Task: estimate the PBEsol result for VLiNO [Pmmn].
Answer: lowest optical phonon frequency at Γ (imaginary shown as negative) 201.2 cm^-1

Task: estimate the rVV10 result for C22H12N2O2S [P-1] (at 1.5 GPa).
Answer: lowest optical phonon frequency at Γ (imaginary shown as negative) 44.36 cm^-1

Task: estimate the PET-MAD-S 1.6 (machine-learned potential) result for Sn5C3Si2 [Imm2].
Answer: lowest optical phonon frequency at Γ (imaginary shown as negative) -640.8 cm^-1

Q: What does HSE06 give for Ni2Pt2GeSi [P4mm]?
A: The lowest optical phonon frequency at Γ (imaginary shown as negative) is 94.26 cm^-1.

Q: What does PBEsol give for Cd2Hg2S3Se [Pmm2]?
A: The lowest optical phonon frequency at Γ (imaginary shown as negative) is 24.37 cm^-1, the optical reflectivity at a wavelength of 589 nm is 28.54 %, the RI at 589 nm is 3.152, the extinction coefficient at 589 nm is 0.635, the RI at 193 nm is 2.104 and the extinction coefficient at 193 nm is 1.487.

Task: estimate the rVV10 result for VSTe [P2/m].
Answer: lowest optical phonon frequency at Γ (imaginary shown as negative) 58.60 cm^-1

Q: What does PBEsol give for α-yttrium disilicate (-0.5% uniaxial strain along [001])?
A: The lowest optical phonon frequency at Γ (imaginary shown as negative) is 51.22 cm^-1, the ε∞ (isotropic average) is 3.560 and the mean long-wavelength refractive index is 1.887.
Measurements on unstrained Y2Si2O7 (phase not stated) find a refractive index of 1.744 (at 589 nm, greatest principal value).

Q: What does PET-OMat-S (machine-learned potential) give for the Pd-Pt-Au-Zn compound Pd2PtAuZn [Cmcm]?
A: The lowest optical phonon frequency at Γ (imaginary shown as negative) is 70.54 cm^-1.

Task: estimate the SevenNet-l3i5 (machine-learned potential) result for TiCdCu2SeS3 [P1].
Answer: lowest optical phonon frequency at Γ (imaginary shown as negative) 48.36 cm^-1

Task: estimate the CHGNet 0.3.0 (machine-learned potential) result for ruthenium bismuth oxide (RuBi6O12) [R-3].
Answer: lowest optical phonon frequency at Γ (imaginary shown as negative) -65.63 cm^-1

Q: What does PBEsol give for Sr2ZrO2S2 [I4/mmm]?
A: The lowest optical phonon frequency at Γ (imaginary shown as negative) is 86.51 cm^-1, the ε∞ (isotropic average) is 5.616, the photon energy at which the absorption coefficient reaches 10 μm⁻¹ is 3.011 eV, the optical reflectivity at a wavelength of 589 nm is 21.50 %, the RI at 589 nm is 2.729 and the extinction coefficient at 589 nm is 0.003.

Q: What does LDA give for tetragonal CHN [I4mm] (at 1.5 GPa)?
A: The lowest optical phonon frequency at Γ (imaginary shown as negative) is 299.1 cm^-1.

Q: What does SevenNet-l3i5 (machine-learned potential) give for Au2NiSn [P4/mmm]?
A: The lowest optical phonon frequency at Γ (imaginary shown as negative) is -27.76 cm^-1.

Q: What does GFN1-xTB (tight binding) give for Ga5PAs3Sb [Imm2]?
A: The lowest optical phonon frequency at Γ (imaginary shown as negative) is 32.75 cm^-1.

Q: What does PBEsol give for magnesium cadmium mercury selenide (MgCd2HgSe4) [P3m1]?
A: The lowest optical phonon frequency at Γ (imaginary shown as negative) is 21.48 cm^-1.

Task: estimate the r2SCAN result for chromium ruthenium zinc nitride (CrRu2ZnN) [P4/mmm].
Answer: lowest optical phonon frequency at Γ (imaginary shown as negative) 37.56 cm^-1

Q: What does HSE06 give for Ta5W2 [C2/m]?
A: The lowest optical phonon frequency at Γ (imaginary shown as negative) is 99.87 cm^-1.

Task: estimate the SevenNet-0 (machine-learned potential) result for Be4CdS5 [P3m1].
Answer: lowest optical phonon frequency at Γ (imaginary shown as negative) 27.31 cm^-1

Q: What does PET-OMat-S (machine-learned potential) give for the Sn-Pd-In compound SnPd4In [Cmmm]?
A: The lowest optical phonon frequency at Γ (imaginary shown as negative) is -41.80 cm^-1.

Task: estimate the r2SCAN+D3(BJ) result for CH6F6N3As [R-3m] (at 3 GPa).
Answer: lowest optical phonon frequency at Γ (imaginary shown as negative) 76.91 cm^-1

Task: estimate the SevenNet-0+D3(BJ) (machine-learned potential) result for C2As2O6S2 [C2/c] (at 6 GPa).
Answer: lowest optical phonon frequency at Γ (imaginary shown as negative) 45.59 cm^-1

Q: What does r2SCAN give for GdInS2 [R-3m]?
A: The lowest optical phonon frequency at Γ (imaginary shown as negative) is 38.52 cm^-1.

Q: What does SevenNet-l3i5 (machine-learned potential) give for TaZnAl2 [P4/mmm]?
A: The lowest optical phonon frequency at Γ (imaginary shown as negative) is 112.3 cm^-1.

Q: What does SevenNet-0 (machine-learned potential) give for barium vanadium oxide (BaV3O8) [C2/m]?
A: The lowest optical phonon frequency at Γ (imaginary shown as negative) is 25.23 cm^-1.

Q: What does MACE-MPA-0 (machine-learned potential) give for iridium palladium nickel silicide (IrPd2NiSi4) [Pm]?
A: The lowest optical phonon frequency at Γ (imaginary shown as negative) is 87.05 cm^-1.

Q: What does MACE-MPA-0 (machine-learned potential) give for Ge3SnS2Se2 [Pmm2]?
A: The lowest optical phonon frequency at Γ (imaginary shown as negative) is -115.2 cm^-1.

Q: What does MACE-MPA-0 (machine-learned potential) give for MnPd6Au2 [C2/m]?
A: The lowest optical phonon frequency at Γ (imaginary shown as negative) is 60.86 cm^-1.

Q: What does PBEsol give for Mg3ZnAl2P2N8 [P1]?
A: The lowest optical phonon frequency at Γ (imaginary shown as negative) is 157.9 cm^-1.

Task: estimate the rVV10 result for C16H10O4S10 [P-1] (at 1 GPa).
Answer: lowest optical phonon frequency at Γ (imaginary shown as negative) 33.56 cm^-1

Q: What does PBEsol give for alpha-ThSi2-type lanthanum disilicide [I4_1/amd]?
A: The lowest optical phonon frequency at Γ (imaginary shown as negative) is 112.5 cm^-1.

Task: estimate the r2SCAN+D3(BJ) result for C10H8Cl2F2N2Pt [P-1] (at 1.5 GPa).
Answer: lowest optical phonon frequency at Γ (imaginary shown as negative) 70.89 cm^-1

Q: What does PET-MAD-S 1.6 (machine-learned potential) give for aluminum germanide (Al8Ge) [I4/mmm]?
A: The lowest optical phonon frequency at Γ (imaginary shown as negative) is 78.42 cm^-1.